First-principles data

Task: estimate the r2SCAN result for a (100)-oriented surface of cubic GaSi23 [#223] (Ga (out of GaSi6) termination above 2 Si and, on the other side, 6 Si (out of GaSi6) termination above 2 Si).
Answer: averaged surface energy E_surf 1.19 J m-2 and isotropic part of the mean tensile surface stress -0.8 N/m

Task: estimate the r2SCAN with HSE06 band edges result for an Al-on-Mg substitution in monoclinic MgTi2O2(PO4)2 [#14] (remark: further charges may be stable).
Answer: zero-phonon line for hole capture in charge state 0 3.86 eV, Franck–Condon relaxation energy on hole trapping by the 0 charge state 0.92 eV, average vibrational quantum for hole capture by a center of charge 0 104 meV, lower bound on the HR factor for hole capture at charge 0 8.8, classical barrier for nonradiative hole capture in charge state 0 2.36 eV and luminescence band maximum for radiative capture of a hole by the defect with charge 0 2.94 eV